{"compound": "RhH(PF₃)₃ adsorbed on RhAl(110) exposing both Al and Rh atoms", "method": "rev-vdW-DF2", "remark": "some starts fell apart, so it may be short-lived", "d(Rh_ads–Al_surf), shortest [Å]": 2.56, "shortest bond between an Rh atom of the adsorbate and an Rh atom of the surface [Å]": 2.90, "d(P_ads–Rh_surf), shortest [Å]": 2.48, "d(H_ads–Rh_surf), shortest [Å]": 1.73, "maximum Rh–P bond distance in the adsorbate [Å]": 2.31, "maximum F–P bond distance in the adsorbate [Å]": 1.63}